DFT results

crystal	system	functional	remark	segregation energy from substitutional solution in bulk copper (negative when the solute is bound) [eV]
fcc Cu symmetric tilt Σ5 (310)/[001] GB with Pt solute	solute on the most highly compressed Cu site, 0.81 nm² of boundary per solute atom	r2SCAN meta-GGA	this method missed its lab check	0.07